{"formula": "tetragonal Ge3Si2C(100) slab", "sg": "I-4m2, no. 119", "case": "7.4 Å film, hydrogen-capped", "xc": "r²SCAN+D3(BJ)", "remark": "doubtful: it includes the strain energy of another functional's geometry", "surface energy referenced to the bulk and molecular H2 [J/m²]": -0.112}
{"formula": "monoclinic Mg3Hf2TaN6(100) slab", "sg": "C2/m, no. 12", "case": "19.9 Å film", "xc": "HSE06", "remark": "doubtful: it includes the strain energy of another functional's geometry", "γ_surf [J/m²]": 1.27}
{"formula": "cubic Cu3AsSe4", "sg": "P-43m, no. 215", "case": "point defect Sb_As, 1 in 8", "xc": "optB88-vdW", "remark": "doubtful: it includes the strain energy of another functional's geometry", "ΔE_sub [eV]": -0.28}
{"formula": "trigonal ordered Mg0.125Zn0.875S0.875Se0.125", "sg": "P3m1, no. 156", "xc": "HSE06", "calculated largest E_g near the Fermi energy [eV]": 2.811, "calculated gap between the highest occupied and lowest unoccupied levels [eV]": 2.811}
{"formula": "monoclinic Sc3Pt2Al", "sg": "C2/m, no. 12", "case": "point defect Cd_Al, 1 in 6", "xc": "SG4", "density of states within about 0.4 eV of the Fermi energy [states/eV per atom]": 0.629}
{"formula": "orthorhombic Sc5Rh6Ga(001) slab", "sg": "Immm, no. 71", "case": "13.3 Å film", "xc": "HSE06", "calculated band gap [eV]": 0.00}
{"formula": "monoclinic Ca2Al3Si4", "sg": "P2_1, no. 4", "case": "neutral point defect Al_Ca (18-fold site), 36-atom cell, from the pure elements", "xc": "r²SCAN", "formation enthalpy [eV]": 2.16}
{"formula": "TaNbInC", "sg": "P-6m2", "case": "(11-20) surface, 6.3 Å film", "xc": "HISS", "remark": "doubtful: it includes the strain energy of another functional's geometry", "γ_surf [J/m²]": 2.46}
{"formula": "monoclinic CoCrP2", "sg": "P2_1/m, no. 11", "case": "point defect Fe_Co, 12.5% Fe", "xc": "HSE06", "density of states within about 0.4 eV of the Fermi energy [states/eV per atom]": 0.346}
{"formula": "Hf3ZrIr4Ni4", "sg": "Cm", "xc": "PBEsol", "V/N [Å³/atom]": 15.4}
{"formula": "tetragonal Na4InBr5(110) slab", "sg": "I4/m, no. 87", "case": "13.5 Å film", "xc": "HISS+SOC", "calculated minimum direct band gap [eV]": 3.675}
{"formula": "Hf2NbMoC4", "sg": "R3m", "case": "(11-20) surface, 4.8 Å film", "xc": "PBEsol", "density of states within about 0.2 eV of the Fermi energy [states/eV per atom]": 0.514}
{"formula": "CdGa2HfO6", "sg": "P-3m1", "case": "(11-20) surface, 6.8 Å film", "xc": "r²SCAN", "calculated minimum direct band gap [eV]": 2.311}
{"formula": "cubic MnGa4", "sg": "Im-3m, no. 229", "case": "point defect Al_Mn, 1 in 8", "xc": "PBEsol", "ΔE_sub [eV]": 2.97}
{"formula": "rhombohedral Ta3WC3(11-20) slab", "sg": "R3m, no. 160", "case": "4.6 Å film", "xc": "v2-sregTM", "density of states within about 0.2 eV of the Fermi energy [states/eV per atom]": 0.481}
{"formula": "monoclinic Hf2ZrV2Se10", "sg": "C2/m, no. 12", "xc": "r²SCAN+D3(BJ)", "magnetic moment [μB/atom]": 0.16}